First-principles data

At the r²SCAN+rVV10 level, a bilayer of α-In2Se3 (fourfold side down) sliding from AbBcA BcCaB to AbBcA CaAbC stacking (sites lettered from the bottom, anions in capitals) (remark: not checked against measurements; rough, as the gap is nearly or fully closed; a layer's own planes slip at some shifts, so it may keep its form only by symmetry; a change to the β form may be easier than sliding) shows a sliding barrier (out of AbBcA BcCaB stacking) of 21.91 meV per unit cell, a sliding barrier per area (out of AbBcA BcCaB stacking) of 1.560 meV/Å² and a sliding barrier (out of AbBcA CaAbC stacking) of 19.58 meV per unit cell.

At the r²SCAN+rVV10 level, a bilayer of α-In2Se3-type Ga2Se3 (fourfold side up) on α-In2Se3-type Ga2Se3 (fourfold side down) sliding from AbBcA BaCcB to AbBcA CbAaC stacking (sites lettered from the bottom, anions in capitals) (remark: not checked against measurements; a change to the β form may be easier than sliding) shows a sliding barrier of 16.59 meV per unit cell and a sliding barrier per area of 1.343 meV/Å².